{"formula": "monoclinic Rb3Ni2Cl9", "sg": "P2/c", "xc": "r²SCAN", "volume [A^3/atom]": 26.7}
{"formula": "tetragonal Ti2V3H", "sg": "I-4m2", "xc": "r²SCAN", "compression modulus [GPa]": 123}
{"formula": "monoclinic Sr3NiZn2Sb4", "sg": "P21/m", "xc": "r²SCAN", "magnetization M [μB/atom]": 0.00}
{"formula": "monoclinic SrIr2O5", "sg": "C2/m", "xc": "r²SCAN", "theoretical density [g/cm3]": 9.67, "formation energy ΔEcp relative to the most competing phases [meV per atom]": 106, "cohesive energy (E_coh) [eV/atom]": 5.18, "electronic density of states at the Fermi level N(EF) [per eV per atom]": 0.37}
{"formula": "monoclinic SrSc2IrO6", "sg": "P21/c", "xc": "r²SCAN", "theoretical smallest direct gap [eV]": 0.35}
{"formula": "Nb4P3N", "sg": "Pmm2", "xc": "r2SCAN+rVV10", "theoretical density [g/cm3]": 6.79, "formation energy ΔEcp relative to the most competing phases [meV per atom]": 179, "cohesive energy (E_coh) [eV/atom]": 6.33, "electronic density of states at the Fermi level N(EF) [per eV per atom]": 0.08}
{"formula": "cubic ordered W0.25Mo0.75", "sg": "Fm-3m", "xc": "r2SCAN+DMFT at 600 K with a fixed double counting", "smaller of the magnetic-ion shares of the valence and conduction band edge states in DMFT, taken as 0 when no gap exists or a wide band sets it [%]": 0.00}
{"formula": "Cs2SrCdI6", "sg": "I4/m", "case": "(121) surface", "xc": "r2SCAN+rVV10", "E_surf [J m⁻²]": 0.26}